Simulation summary

We ran ωB97M-V//ωB97X-D3(BJ) on the gas-phase ion-pair formation e⁻ + BH2(NMe2) → BH2⁺ + NMe2⁻ + e⁻ (remark: not checked against measurements) and found that its thermochemical threshold at 0 K is 13.39 eV.

We ran PBE0-D3(BJ)//ωB97X-D3(BJ) on the gas-phase dissociative ionization e⁻ + TiCl2(NMe2) → TiCl(NMe2)⁺ + Cl + 2 e⁻ (remark: not checked against measurements) and found that its thermochemical threshold at 0 K is 11.53 eV.

When the gas-phase dissociative ionization e⁻ + InCp → In⁺ + Cp + 2 e⁻ is calculated with ωB97M-V//ωB97X-D3(BJ) (remark: not checked against measurements), the thermochemical threshold at 0 K is 8.92 eV.

We ran ωB97M-V//ωB97X-D3(BJ) on the gas-phase dissociative ionization e⁻ + Al(iBu)Cl2 → AlCl2 + iBu⁺ (rearranged) + 2 e⁻ (remark: not checked against measurements) and found that its thermochemical threshold at 0 K is 9.86 eV.

We ran ωB97M-V//ωB97X-D3(BJ) on the gas-phase dissociative electron attachment e⁻ + Zn(CH2tBu)Cl → ZnCl⁻ + CH2tBu (remark: not checked against measurements) and found that its thermochemical threshold at 0 K is 0.96 eV.

We ran PBE0-D3(BJ)//ωB97X-D3(BJ) on the gas-phase ion-pair formation e⁻ + B(NMe2)2 → B(NMe2)⁺ + NMe2⁻ + e⁻ (remark: not checked against measurements) and found that its thermochemical threshold at 0 K is 11.22 eV.

We ran B2GP-PLYP-D3(BJ)//ωB97X-D3(BJ) on the gas-phase dissociative ionization e⁻ + SiCl3(Me-amd) → SiCl2(Me-amd)⁺ + Cl + 2 e⁻ (Me-amd: N,N'-dimethylacetamidinato) (remark: not checked against measurements) and found that its thermochemical threshold at 0 K is 9.37 eV.

When the gas-phase ion-pair formation e⁻ + AlCpH2 → AlH2⁺ + Cp⁻ + e⁻ is calculated with ωB97M-V//ωB97X-D3(BJ) (remark: not checked against measurements), the thermochemical threshold at 0 K is 8.68 eV.

We ran PBE0-D3(BJ)//ωB97X-D3(BJ) on the gas-phase dissociative ionization e⁻ + PN → P + N⁺ + 2 e⁻ (parent molecule: phosphorus mononitride) (remark: not checked against measurements) and found that its thermochemical threshold at 0 K is 20.60 eV.

We ran r2SCAN-D4//ωB97X-D3(BJ) on electron-impact cracking of WF3Cl gas to WF3⁺ + Cl + 2e⁻ (remark: not checked against measurements; a ground state's spin is unsure) and found that its thermochemical threshold at 0 K is 12.29 eV.

We ran PBE0-D3(BJ)//ωB97X-D3(BJ) on the SiHSiH + H⁺ + 2e⁻ channel in the electron ionization of gas-phase Si2H3 (parent molecule: disilenyl radical) (remark: not checked against measurements) and found that its thermochemical threshold at 0 K is 15.78 eV.

We ran r2SCAN-D4//ωB97X-D3(BJ) on the dissociative attachment of a free electron to HfClBr (gas phase, products HfCl⁻ and Br) (remark: not checked against measurements) and found that its thermochemical threshold at 0 K is 4.14 eV.

When the gas-phase dissociative electron attachment e⁻ + PMe2(NCO) → PMe(NCO) + CH3⁻ is calculated with ωB97M-V//ωB97X-D3(BJ) (remark: not checked against measurements), the thermochemical threshold at 0 K is 3.02 eV.

When the gas-phase dissociative ionization e⁻ + Pt(OH)2 → Pt(OH) + OH⁺ + 2 e⁻ is calculated with CCSD(T)//ωB97X-D3(BJ) (remark: not checked against measurements; a ground state's spin is unsure), the thermochemical threshold at 0 K is 16.37 eV.

We ran CCSD(T)//ωB97X-D3(BJ) on the gas-phase dissociative electron attachment e⁻ + Ta(NtBu)H3 → TaH3⁻ + NtBu (remark: not checked against measurements) and found that its thermochemical threshold at 0 K is 5.96 eV.

When dissociative ionization of gaseous C2H3 by electron impact to give CH2 + CH⁺ + 2 e⁻ (parent molecule: vinyl radical) is calculated with ωB97M-V//ωB97X-D3(BJ) (remark: not checked against measurements), the thermochemical threshold at 0 K is 17.71 eV.

We ran r2SCAN-D4//ωB97X-D3(BJ) on the gas-phase dissociative ionization e⁻ + Zr(NH2)3(NMe2) → Zr(NH2)3 + NMe2⁺ + 2 e⁻ (remark: not checked against measurements; a ground state's spin is unsure; the ion is taken intact, though it has a lower isomer) and found that its thermochemical threshold at 0 K is 12.09 eV.

We ran B2GP-PLYP-D3(BJ)//ωB97X-D3(BJ) on the gas-phase dissociative ionization e⁻ + SnH2Ph → SnH2⁺ (as loosely held pieces) + Ph + 2 e⁻ (remark: not checked against measurements) and found that its thermochemical threshold at 0 K is 9.85 eV.

When the gas-phase ion-pair formation e⁻ + ZnEt(OEt) → Zn(OEt)⁻ + C2H5⁺ + e⁻ is calculated with ωB97M-V//ωB97X-D3(BJ) (remark: not checked against measurements), the thermochemical threshold at 0 K is 9.25 eV.

When the gas-phase dissociative electron attachment e⁻ + AsH2(NMe2) → AsH2 + NMe2⁻ is calculated with CCSD(T)//ωB97X-D3(BJ) (remark: not checked against measurements), the thermochemical threshold at 0 K is 1.79 eV.

When the Ga(AsH3) + Cl⁺ + 2e⁻ channel in the electron ionization of gas-phase GaCl(AsH3) is calculated with ωB97M-V//ωB97X-D3(BJ) (remark: not checked against measurements), the thermochemical threshold at 0 K is 17.75 eV.

When the gas-phase ion-pair formation e⁻ + Sb(vinyl)2 → Sb(vinyl)⁺ + C2H3⁻ + e⁻ is calculated with B2GP-PLYP-D3(BJ)//ωB97X-D3(BJ) (remark: not checked against measurements), the thermochemical threshold at 0 K is 9.84 eV.

We ran B2GP-PLYP-D3(BJ)//ωB97X-D3(BJ) on the gas-phase dissociative electron attachment e⁻ + SnCpCl3 → SnCl3⁻ + Cp (remark: not checked against measurements) and found that its thermochemical threshold at 0 K is -1.80 eV.

We ran B2GP-PLYP-D3(BJ)//ωB97X-D3(BJ) on the gas-phase dissociative electron attachment e⁻ + BBr3(OMe2) → BBr2(OMe2) + Br⁻ (remark: not checked against measurements) and found that its thermochemical threshold at 0 K is 0.79 eV.